Calculated properties

At the r2SCAN+rVV10 level, the etch step (*Ge)GeCl3 + HCl(g) → *GeH + GeCl4(g) (HCl breaking the last Ge-Ge back bond) on hydrogen-terminated germanium (111) with one Ge-H bond per top-layer atom (in-plane cell area of 1.25 nm²) shows a r(Ge–H) (newly formed bond, product) of 1.54 Å.